Computed values

an unsupported ($\bar{1}$01) nanosheet comprising 8 cationic layers of m-ZrO$_{2}$ (P21/c) (3 × (O → NH) per face per cell, cell area 35 Å²) was studied in one-shot HSE06 on r2SCAN+rVV10 orbitals and geometries (remark: not checked against measurements; sensitive to the arrangement of H; the k-mesh can miss a band edge), where its bulk-referenced electron affinity (average of the two surfaces) equals 0.89 eV.
a slab model of the orthorhombic Pca21 HfO$_{2}$ (100) surface (free-standing, 6 cation layers) (polar axis along c, 2 HCl adsorbed on each surface per 25 Å² cell) was studied in HSE06 on r2SCAN+rVV10 geometries (remark: not checked against measurements; sensitive to the arrangement of H; the k-mesh can miss a band edge), where its bulk-referenced electron affinity (average of the two surfaces) equals 3.42 eV.
an unsupported (001) nanosheet comprising 6 cationic layers of m-Hf$_{0.5}$Zr$_{0.5}$O$_{2}$ (P21/c) (Hf and Zr alternating from plane to plane, clean and uncapped) was studied in HSE06 on r2SCAN+rVV10 geometries (remark: not checked against measurements; the k-mesh can miss a band edge), where its electron affinity χ referenced to the bulk CBM on the side with the higher vacuum level equals 3.02 eV and its depth of the bulk conduction band minimum below vacuum on the lower-vacuum-level side equals 2.92 eV.